DFT results

At the r2SCAN level, trigonal Cd5 Mg1 S3 Se3 in P3m1, trigonal shows a volumetric mass density of 4.769 g cm⁻³, a mean distance to the closest neighbouring atom of 2.563 angstrom, a unit cell dimension a of 4.226 angstrom, a cell parameter along the c axis of 20.70 angstrom and an average Mg-site bond length (4 nearest neighbors) of 2.535 angstrom.

At the r2SCAN level, MgScHf in I4mm shows a volumetric mass density of 5.997 g cm⁻³, a mean distance to the closest neighbouring atom of 3.117 angstrom, a unit cell dimension a of 3.210 angstrom, a cell parameter along the c axis of 13.32 angstrom and an average Hf-site bond length (12 nearest neighbors) of 3.159 angstrom.

According to r2SCAN, PdAlCl6 in P-1 has a volumetric mass density of 3.419 g cm⁻³, a mean distance to the closest neighbouring atom of 2.316 angstrom, a unit cell dimension a of 5.894 angstrom, a b-axis length of 5.968 angstrom, a cell parameter along the c axis of 6.336 angstrom and an average Al-site bond length (6 nearest neighbors) of 2.333 angstrom.

At the r2SCAN level, RbCd4P2Sb in R-3m shows a volumetric mass density of 5.415 g cm⁻³, a mean distance to the closest neighbouring atom of 2.753 angstrom, a unit cell dimension a of 4.481 angstrom, a cell parameter along the c axis of 38.03 angstrom and an average Sb-site bond length (6 nearest neighbors) of 2.920 angstrom.

At the r2SCAN level, orthorhombic Ca1 O10 V4 in Pmm2, orthorhombic (spins alternating (100) planes) shows a volumetric mass density of 3.492 g cm⁻³ and a mean distance to the closest neighbouring atom of 1.776 angstrom.

At the r2SCAN level, rhombohedral C3 Hf1 Si1 Ti3 in R3m, rhombohedral shows a volumetric mass density of 6.528 g cm⁻³, a mean distance to the closest neighbouring atom of 2.216 angstrom, a unit cell dimension a of 3.141 angstrom, a cell parameter along the c axis of 34.49 angstrom and a first-shell ⟨d⟩ at the Ti site of 2.157 angstrom.

At the PBEsol level, triclinic Ag3 C4 Cu1 N4 S4 in P1, triclinic shows a volumetric mass density of 3.809 g cm⁻³, a mean distance to the closest neighbouring atom of 1.507 angstrom, a unit cell dimension a of 5.832 angstrom, a b-axis length of 5.981 angstrom, a cell parameter along the c axis of 7.818 angstrom and a first-shell ⟨d⟩ at the Cu site of 1.853 angstrom.

According to r²SCAN+rVV10, Sr2Li2STeF2 in P4mm has a volumetric mass density of 4.110 g cm⁻³, a mean distance to the closest neighbouring atom of 2.514 angstrom, a unit cell dimension a of 4.135 angstrom and an average Sr-site bond length (4 nearest neighbors) of 2.480 angstrom.

At the PBEsol level, tetragonal C3 Hf3 N2 V2 in I4/mmm, tetragonal shows a volumetric mass density of 10.89 g cm⁻³, a mean distance to the closest neighbouring atom of 2.100 angstrom, a unit cell dimension a of 3.113 angstrom, a cell parameter along the c axis of 22.08 angstrom and an average V-site bond length (6 nearest neighbors) of 2.169 angstrom.

According to PBEsol, trigonal Co1 Fe3 Mn1 Pd1 in P3m1, trigonal has a volumetric mass density of 8.993 g cm⁻³, a mean distance to the closest neighbouring atom of 2.424 angstrom, a unit cell dimension a of 4.044 angstrom, a cell parameter along the c axis of 5.057 angstrom and an average Mn-site bond length (11 nearest neighbors) of 2.587 angstrom.

At the PBEsol level, orthorhombic Ag2 Ga1 Mn1 Se4 in Fmm2, orthorhombic shows a volumetric mass density of 5.665 g cm⁻³ and a mean distance to the closest neighbouring atom of 2.465 angstrom.

At the HSE06 level, monoclinic Al3 In2 N8 Y3 in P2/m, monoclinic shows a volumetric mass density of 5.921 g cm⁻³, a mean distance to the closest neighbouring atom of 2.103 angstrom, a unit cell dimension a of 5.610 angstrom, a b-axis length of 3.227 angstrom, a cell parameter along the c axis of 10.79 angstrom and a β (conventional cell) of 98.36 °.

As measured, Co1 Se1 (phase not stated) has a density of 7.65 g/cm³ (hexagonal). At the PBEsol level, cubic Co1 Se1 in Fm-3m, cubic shows a volumetric mass density of 8.056 g cm⁻³, a mean distance to the closest neighbouring atom of 2.422 angstrom, a unit cell dimension a of 4.845 angstrom and an average Co-site bond length (6 nearest neighbors) of 2.422 angstrom.

According to r2SCAN, orthorhombic La2 Sb1 Te1 in Imma, orthorhombic has a volumetric mass density of 6.301 g cm⁻³, a mean distance to the closest neighbouring atom of 3.242 angstrom, a unit cell dimension a of 9.227 angstrom, a b-axis length of 13.05 angstrom, a cell parameter along the c axis of 9.228 angstrom and an average Te-site bond length (6 nearest neighbors) of 3.283 angstrom.

According to r2SCAN, cubic Be4 Ge1 Os1 in F-43m, cubic has a volumetric mass density of 8.636 g cm⁻³, a mean distance to the closest neighbouring atom of 2.287 angstrom, a unit cell dimension a of 6.126 angstrom and an average Os-site bond length (16 nearest neighbors) of 2.567 angstrom.

According to PBEsol, Mg2Gd3In in Cmmm has a volumetric mass density of 6.593 g cm⁻³, a mean distance to the closest neighbouring atom of 3.240 angstrom, a unit cell dimension a of 5.292 angstrom, a b-axis length of 15.91 angstrom, a cell parameter along the c axis of 3.800 angstrom and a first-shell ⟨d⟩ at the Gd site of 3.357 angstrom.

At the PBEsol level, RuNiCo4 in C2/m shows a volumetric mass density of 9.335 g cm⁻³, a mean distance to the closest neighbouring atom of 2.417 angstrom, a unit cell dimension a of 7.939 angstrom, a b-axis length of 4.535 angstrom, a cell parameter along the c axis of 4.731 angstrom and a β (conventional cell) of 124.3 °.

According to r2SCAN, monoclinic Co1 Ir2 Pd1 Y2 in C2/m, monoclinic (remark: not the ground state) has a volumetric mass density of 11.48 g cm⁻³, a mean distance to the closest neighbouring atom of 2.702 angstrom, a unit cell dimension a of 8.662 angstrom, a b-axis length of 5.434 angstrom, a cell parameter along the c axis of 5.265 angstrom and a β (conventional cell) of 121.8 °.

At the rVV10 level, Mg8Te3Se5 in Cm shows a volumetric mass density of 3.414 g cm⁻³, a mean distance to the closest neighbouring atom of 2.627 angstrom, a b-axis length of 9.030 angstrom and a first-shell ⟨d⟩ at the Mg site of 2.806 angstrom.

According to r2SCAN, tetragonal Co2 Ga1 Ni1 in P4/mmm, tetragonal has a volumetric mass density of 8.991 g cm⁻³, a mean distance to the closest neighbouring atom of 2.436 angstrom, a unit cell dimension a of 3.444 angstrom, a cell parameter along the c axis of 3.834 angstrom and an average Co-site bond length (12 nearest neighbors) of 2.530 angstrom.

According to r2SCAN, tetragonal Hf1 In5 Ru1 in P4/mmm, tetragonal has a volumetric mass density of 9.426 g cm⁻³, a mean distance to the closest neighbouring atom of 2.834 angstrom, a unit cell dimension a of 4.536 angstrom, a cell parameter along the c axis of 7.309 angstrom and an average Ru-site bond length (8 nearest neighbors) of 2.715 angstrom.

At the PBEsol level, trigonal In4 P1 in P-3m1, trigonal shows a volumetric mass density of 6.710 g cm⁻³, a mean distance to the closest neighbouring atom of 2.851 angstrom, a unit cell dimension a of 3.798 angstrom, a cell parameter along the c axis of 9.713 angstrom and an average P-site bond length (12 nearest neighbors) of 3.242 angstrom.

According to r2SCAN, hexagonal Br3 H4 Mn1 N1 in P63, hexagonal (remark: not the ground state) has a volumetric mass density of 3.204 g cm⁻³, a mean distance to the closest neighbouring atom of 1.671 angstrom, a unit cell dimension a of 7.535 angstrom, a cell parameter along the c axis of 6.592 angstrom and an average Mn-site bond length (6 nearest neighbors) of 2.691 angstrom.

According to r2SCAN, monoclinic Ge2 Pb1 Rb2 Te4 in C2/m, monoclinic has a volumetric mass density of 5.361 g cm⁻³, a mean distance to the closest neighbouring atom of 3.003 angstrom, a unit cell dimension a of 18.21 angstrom, a b-axis length of 4.283 angstrom, a cell parameter along the c axis of 9.276 angstrom and a β (conventional cell) of 117.7 °.